{"formula": "Na(110) on HfO2(001) (tetragonal zirconia structure)", "xc": "r2SCAN+rVV10", "spacing [Å]": 1.62}
{"formula": "GaSe(0001) (P63/mmc) covered by hexagonal MoS2(0001)", "xc": "r2SCAN+rVV10 with HSE06 band edges", "valence offset (film less substrate) [eV]": -0.32, "conduction offset (film less substrate) [eV]": -0.67}
{"formula": "RuZn3 on 3C-SiC(001)", "xc": "DFT (r2SCAN)", "interface energy [J/m²]": 2.00}
{"formula": "hexagonal LaSeF(0001) covered by tetragonal PtS(100)", "xc": "r2SCAN+rVV10 with HSE06 band edges", "valence offset (film less substrate) [eV]": 0.80, "conduction offset (film less substrate) [eV]": -0.08}
{"formula": "Hf2Au on InGaP2(110)", "xc": "r2SCAN with HSE06 band edges", "remark": "this method failed its lab check", "electron barrier [eV]": 0.82, "hole barrier [eV]": 0.92}
{"formula": "YGa on 6H-SiC(0001)", "xc": "DFT (r2SCAN)", "interface energy [J/m²]": 1.55}
{"formula": "interface of InAs0.375P0.625 with In0.6875Ga0.3125As0.3125P0.6875, (001) orientation, at the in-plane lattice constant of InP", "xc": "HSE06 + SOC", "electron barrier from the first layer into the second [eV]": 0.102, "hole barrier from the first layer into the second [eV]": 0.029, "calculated first layer's gap [eV]": 0.956, "calculated second layer's gap [eV]": 1.086}
{"formula": "trigonal Te(10-10) covered by rhombohedral SrNiF6(11-20)", "xc": "r2SCAN+rVV10 with HSE06 band edges", "valence offset (film less substrate) [eV]": -3.67, "conduction offset (film less substrate) [eV]": -0.24}
{"formula": "TiN(001)/In0.5Ga0.5As(001) interface with C substituted for As", "case": "1.44×10¹⁴ per cm²", "xc": "hybrid DFT (HSE06)", "remark": "the reference site may not be converged; an idealized interface; the same calculation in r2SCAN failed its lab check on Si and Ge", "segregation energy (from the interior of In0.5Ga0.5As) [eV]": -0.81}
{"formula": "cubic ZrRu(110) on top of rhombohedral YOF(0001)", "xc": "r2SCAN+rVV10", "shortest distance across [Å]": 2.23, "interface dipole [eV]": 1.04}
{"formula": "bixbyite-type In2O3(110) covered by Co(0001)", "xc": "r2SCAN+rVV10", "spacing [Å]": 1.53}
{"formula": "Hf5Ga3 on SiGe(001)", "xc": "r2SCAN with HSE06 band edges", "remark": "this method failed its lab check", "electron barrier [eV]": 0.50, "hole barrier [eV]": 0.54}